First-principles data

A sheet of ZrSnS2Se2 (Pmn21) (2 layers) was studied in PET-OMat-S+D3(BJ) (machine-learned potential), where its cleavage energy equals 0.37 J/m². Within HISS, CaScTiPt2 (I-4m2) is found to have a density of states within about 0.2 eV of the Fermi level of 0.626 states/eV per atom. The (10-10) surface of Sc3IrGa5 (P-62m) (22.8 Å film) was studied in HISS, where its density of states within about 0.2 eV of the Fermi level equals 0.292 states/eV per atom. Within PET-MAD-S 1.6 (machine-learned potential), Mg8HfZr3Pb4 (I4/mmm) is found to have a formation energy of -0.15 eV per atom. Within r²SCAN, a neutral Ca vacancy in CaRuGa2 (R-3m) (32-atom cell, from the pure elements) is found to have a formation energy of 3.24 eV. BaH2O7Cl2 (C2/c) was studied in rev-vdW-DF2, where its theoretical widest gap near the Fermi level equals 5.463 eV and its theoretical gap between filled and empty levels equals 5.463 eV. A neutral S vacancy (site 2 of 4) in a sheet of Hf3Ti2S4Se6 (30-atom supercell) was studied in r²SCAN, where its height between the outermost atoms equals 3.473 Å, its mean outward shift of the defect site's first shell of neighbours equals 0.362 Å and its largest shift of a host atom equals 0.390 Å. The (001) surface of Au8Cu (I4/mmm) (7.9 Å film) was studied in r²SCAN+D3(BJ), where its work function equals 4.96 eV. Ta6WC7 (C2/m) was studied in GGA-PBEsol, where its volume equals 10.8 Å³ per atom. Within HSE06, a substitutional S impurity at the O site in reidite (zirconium(IV) silicate) (1 in every 16 substituted) is found to have a lattice constant a of 4.811 Å, a lattice constant c of 10.65 Å, a mean distance from the doped site to its nearest neighbour of 2.160 Å and a change in volume per atom of 5.119 %. Sc4C3 (I-43d) was studied in AM05 (remark: doubtful: the gap is so narrow that the bands may be inverted), where its mean electron effective mass equals 0.11 electron masses. Within r²SCAN-L, a neutral Si vacancy (site 3 of 3) in WTiSi3C5 (P3m1) (40-atom supercell) is found to have a density of states within about 0.4 eV of the Fermi level of 0.283 states/eV per atom. A neutral N vacancy (next to 3 In and 1 Y) in YIn6GaN8 (P-42m) (32-atom supercell) was studied in GGA-PBEsol (remark: doubtful), where its net spin moment of the cell equals 0.190 μB and its largest spin moment on one atom equals 0.019 μB. Sc8S4AsSe7 (C2) (distant pair) was studied in r²SCAN, where its lattice constant a equals 16.63 Å, its lattice constant b equals 11.63 Å, its lattice constant c equals 12.32 Å and its shortest distance between the two As atoms equals 6.427 Å. In3TiSn2O6 (C2/m) was studied in HSE06, where its net magnetic moment equals 0.09 μB per atom. Sr2PdGa3 (11-20) (P-6m2) (6.5 Å thick film) was studied in GGA-PBEsol, where its work function equals 3.57 eV. When Cr2B (phase not stated) is measured, the work function is 2.58 eV (298 K). Within GGA-PBEsol, CuAl2-type dichromium boride (101) (9.8 Å thick film) is found to have a work function of 4.35 eV. BaLaNiRuO6 (100) (I-4) (8.3 Å thick film) was studied in GGA-PBEsol, where its surface energy equals 1.08 J/m². Within PET-OMAD-S (machine-learned potential), the (001) surface of B-Ta2O5 (C2/c) (10.7 Å film) is found to have a surface energy of 1.75 J/m². Within r²SCAN, In2Al2PSbAs2 (Cmm2) is found to have a volume of 26.4 Å³ per atom. Hf4InN (P2/m) was studied in PET-OMat-S (machine-learned potential), where its bulk modulus equals 124 GPa. Within EV93, Ba3Lu2O6 (101) (I4/mmm) (4.2 Å thick film) is found to have an ionization potential of 3.56 eV. A substitutional Na impurity at the Ta site (site 2 of 2) in 4Hb-tantalum(IV) selenide (dopant: Na, 6.25%) was studied in r²SCAN+D3(BJ), where its lattice constant a equals 3.486 Å, its lattice constant c equals 25.17 Å, its mean distance from the doped site to its 6 nearest neighbours equals 2.731 Å and its change in volume per atom equals 0.872 %. SrAuAl6 (P4/mmm) was studied in r²SCAN, where its volume equals 20.4 Å³ per atom. MnFeS3 (P21/m) was studied in MACE-MPA-0 (machine-learned potential), where its formation energy equals -0.49 eV per atom. Within GGA-PBEsol, Ni9Hf7Ti2 (Cm) (remark: doubtful: the cell and its end members may not have kept one structure) is found to have an energy of mixing from NiTi and NiHf in the P31m structure of 13.58 meV/atom. A neutral W vacancy in HfWSi (Pnma) (24-atom cell, from the pure elements) was studied in rev-vdW-DF2 (remark: doubtful: it includes the strain energy of another functional's geometry), where its formation energy equals 2.14 eV. K2BeO2 (010) (P21/c) (8.6 Å thick film) was studied in GGA-PBEsol, where its electron affinity equals 1.43 eV. Within r²SCAN, Rb2GeClI2Br (Immm) is found to have a volume of 38.0 Å³ per atom. Within HSE06, a neutral Li vacancy in Cs2LiBi (Cmcm) (32-atom supercell) is found to have a theoretical widest gap near the Fermi level of 0.556 eV and a theoretical gap between filled and empty levels of 0.000 eV. pyrite-type palladium diselenide was studied in TM, where its density of states within about 0.4 eV of the Fermi level equals 0.586 states/eV per atom. Within r²SCAN+SOC, Sc substituting for Ti in TiTaWAl (F-43m) (1 in 8) is found to have a density of states within about 0.4 eV of the Fermi level of 0.466 states/eV per atom.